Computed values

Mg2Cu2SnGe [P-4m2], (001)-oriented surface | r2SCAN+rVV10 | E_surf: 1.25 J m-2
Sc4Ga4Ti8TaNb3Sb4O48 [Cm], (010) surface | r²SCAN | E_surf: 1.11 J m-2
LiAlTe2 [I-42d] | HSE06, on the structure from r2SCAN+rVV10 | high-frequency dielectric constant (HSE06): 5.55
LiMnF3 [R3c] | r2SCAN+U | ΔH_f: -3.03 eV atom⁻¹
grossite (CaAl4O7) | r²SCAN | ΔH_f: -3.32 eV atom⁻¹ [lab value: formation enthalpy = -4004 kJ/mol (298 K)]
Pb2HfTiO6 [R3] | HSE | calculated bandgap energy: 3.43 eV
Cs2KGaF6 [Fm-3m], temperature: 300 | Boltzmann equation in PET-MAD, on a structure that the potential relaxed and DFT didn't | relative coherence contribution to the lattice thermal conductivity at 300 K (BTE, machine-learned potential): 10.69 % | fractional four-phonon scattering rate Γ_4/Γ_tot of heat-carrying phonons at 300 K from the Boltzmann transport equation (BTE) using an ML interatomic potential: 30.8 % | phonon MFP at 50% of cumulative κ_L at 300 K from the Boltzmann transport equation with an MLIP: 11.1 nm | MLIP lattice thermal conductivity in the a direction at 300 K from the phonon BTE: 1.40 W/m-K | κ_L along b at 300 K (BTE, MLIP): 1.40 W/m-K | lattice thermal conductivity κ_L in the c direction at 300 K from the phonon BTE with a machine learning interatomic potential: 1.40 W/m-K
Cr3Re2C4 [R3m] | GGA-PBEsol | density ρ: 11.49 g/cm3 | decomposition energy (negative if stable): 84 meV per atom | DOS at E_F: 0.46 per eV per atom
MgMo2CN2 [P6_3/mmc] | GGA-PBEsol | incompressibility: 293 GPa
Ta2W2FeB4 [C2/m] | r²SCAN | shear modulus μ: 209 GPa | modulus of elasticity in tension: 512 GPa
Zr4Mo [I4/m] | GGA-PBEsol | shear modulus μ: 39 GPa | modulus of elasticity in tension: 104 GPa
La4LuBiV6O24 [I-4m2] | r²SCAN | incompressibility: 118 GPa
LaBr2 [I4/mmm] | Meep, on r2SCAN | wire-grid polarizer extinction ratio at 193 nm: 50.4 dB | WGP transmission T (λ = 193 nm): 17 %
LaYSb2Te2 [P4mm] | r2SCAN+rVV10 | cell volume per atom: 29.5 Å³ per atom
(NO2)B2F7 [C2/c] | r2SCAN+rVV10 | decomposition energy (negative if stable): -1 meV per atom
Hg3As4O8 [P2_1/c] | r2SCAN+rVV10 | ΔH_f: -0.99 eV atom⁻¹
Na2ZnSn4Ge [Cc], temperature: 300 | Boltzmann equation in PBEsol | PBEsol-BTE ⟨κ_lat⟩ at 300 K: 0.78 W/m-K | phonon thermal conductivity κ_ph in the direction where it is lowest, from the Boltzmann equation with the PBEsol functional at 300 K: 0.72 W/m-K | lattice thermal conductivity anisotropy κ_max/κ_min at 300 K (PBEsol, BTE): 1.15 | mean relative phonon linewidth at 300 K (BTE, PBEsol): 3.90 % | coherence fraction κ_C/κ_L at 300 K (PBEsol, BTE): 21.00 %
CdMn7In16O32 [P-43m], temperature: 300, grain: 50, mass of: Cd, mass: 54.9 | Boltzmann equation in r2SCAN+U, with Cd's mass set to 54.9 | average phonon linewidth-to-frequency ratio at 300 K from the r2SCAN+U Boltzmann transport equation with the mass of one element modified: 1.40 % | four-phonon scattering fraction for heat-carrying phonons at 300 K (BTE, r2SCAN+U, one element's mass changed): 4.2 % | κ-weighted median phonon MFP at 300 K with mass substitution on one element (Boltzmann transport, r2SCAN with Hubbard U): 272.3 nm
BeNiO3 [P63/mmc], temperature: 600, bands: hse06, doping: 21 | Boltzmann transport at a constant relaxation time (r2SCAN's bands fitted to HSE06's, with spin-orbit coupling) | CRTA Seebeck coefficient α at an n-type doping level of 10²¹ cm⁻³ and 600 K: -172 uV/K | conductivity mass for n-type doping of 10²¹ cm⁻³ at 600 K: 1.44 m_e | N_v*K* (n-type, n = 10²¹ cm⁻³, T = 600 K): 4.2 | power factor S²σ at optimal electron doping at 600 K for a relaxation time of 10 fs: 57.6 μW/(cm K²) | maximum n-type power factor along the best axis at 600 K (τ = 10 fs): 72.9 μW/(cm K²) | peak σS² along the most favorable axis relative to σS² along the least favorable axis at equal n-type doping (600 K): 2.6
HgV2O6 [C2/m] | r2SCAN+U | net magnetic moment μ: 0.00 μB per atom
AlB3N4 [P-43m], temperature: 300 | Boltzmann equation in r2SCAN | orientation-averaged phonon thermal conductivity at 300 K from r²SCAN Boltzmann transport calculations: 127.16 W/m-K | lowest directional κ_L at 300 K (r2SCAN): 127 W/m-K | ratio of maximum to minimum directional lattice thermal conductivity at 300 K from the Boltzmann transport equation with the r2SCAN functional: 1.00 | mean ratio of phonon line width to phonon frequency at 300 K (DFT-BTE, r2SCAN): 0.25 % | r2SCAN BTE coherent share of κ_lat at 300 K: 0.37 %
AgCu2AsS4 [I-42m] | HSE | ΔH_f: -0.26 eV atom⁻¹
Ti2Nb2In [I4/mmm] | r²SCAN | cell volume per atom: 18.3 Å³ per atom
LiTaCoGa [F-43m] | r2SCAN+rVV10 | ΔH_f: -0.28 eV atom⁻¹
MnCrVO6 [P-421m] | HSEsol | calculated bandgap energy: 1.41 eV
Tl2Hg2ZnS4 [C2/c] | HSE | calculated minimum direct band gap: 1.90 eV
CdZnSn2Sb4 [I-4] | Boltzmann equation in r2SCAN+rVV10 | r2SCAN BTE coherent share of κ_lat at 300 K: 1.13 % | r2SCAN+vdW average phonon linewidth-to-frequency ratio at 300 K: 1.2 %
ZnSi3ON4 [Cc], temperature: 300, grain: 20 | r²SCAN | κ_L,c(300 K) from DFT (r2SCAN) + phonon BTE: 22.63 W/m-K
NaLiPdH6 [F-43m] | r2SCAN+rVV10 | cell volume per atom: 10.1 Å³ per atom
Nb12AlSnSb2 [Fm-3] | r²SCAN | cell volume per atom: 18.3 Å³ per atom
Li5Sc4WIr4CuSn5 [I-4] | r2SCANh | net magnetic moment μ: 0.00 μB per atom
(PH4)Cl·3HF [R3] | r2SCAN+rVV10 | cell volume per atom: 11.3 Å³ per atom